Calculated properties

Q: What does DFT-PBEsol give for the (110) surface plane of Ba3NTe (space group No. 63)?
A: The surface energy per unit area is 0.32 J m-2.

Task: estimate the DFT-r2SCAN result for the (01-15) surface plane of Cu2CdGe3S8 (space group No. 166) (same orientation, cut at a different position) (remark: may be polar).
Answer: surface energy per unit area 0.44 J m-2

Q: What does DFT-r2SCAN give for the (001) surface plane of Zr36Ni11PbN12 (space group No. 25) (nonmagnetic calculation)?
A: The surface energy per unit area is 2.09 J m-2.

Task: estimate the r²SCAN+rVV10 result for the (001) surface plane of CdAl2SiSb4 (space group No. 121) (remark: may be polar).
Answer: surface energy per unit area 0.82 J m-2

Q: What does r²SCAN+rVV10 give for the (102) surface of Na3O(N3) (space group P4/mbm)?
A: The surface energy per unit area is 0.48 J m-2.

Task: estimate the DFT-r2SCAN result for the (021) surface plane of NaAg2MgZnGa3S8 (space group No. 3).
Answer: surface energy per unit area 0.45 J m-2

Task: estimate the DFT-r2SCAN result for the (101) surface of WGeSi (space group P4/nmm).
Answer: surface energy per unit area 2.19 J m-2

Task: estimate the DFT-r2SCAN result for the (0001) surface of NaNbTe2 (space group P63/mmc) (remark: may be polar).
Answer: surface energy per unit area 0.75 J m-2

Task: estimate the DFT-r2SCAN result for the (10-11) surface plane of Zr2VAl3 (space group No. 194).
Answer: surface energy per unit area 1.95 J m-2

Q: What does r²SCAN+rVV10 give for the (10-12) surface plane of GaAlSe3 (space group No. 159) (remark: perhaps lowered by a distortion)?
A: The surface energy per unit area is 0.59 J m-2.

Q: What does r²SCAN+rVV10 give for the (331) surface of Os2TaAl (space group Fm-3m)?
A: The surface energy per unit area is 3.81 J m-2.

Q: What does r²SCAN+rVV10 give for the (111) surface plane of HfTi3O8 (space group No. 8)?
A: The surface energy per unit area is 1.17 J m-2.

Task: estimate the r²SCAN+rVV10 result for the (132) surface plane of thortveitite-type In2Ge2O7 (space group No. 12).
Answer: surface energy per unit area 1.35 J m-2

Task: estimate the DFT-r2SCAN result for the (0001) surface plane of Nb2IrB3 (space group No. 164).
Answer: surface energy per unit area 1.50 J m-2

Task: estimate the DFT-r2SCAN result for the (111) surface plane of Nb15Mn16Be (space group No. 225) (nonmagnetic calculation).
Answer: surface energy per unit area 3.19 J m-2

Task: estimate the DFT-r2SCAN result for the (103) surface plane of LiMgCuAl (space group No. 119).
Answer: surface energy per unit area 1.05 J m-2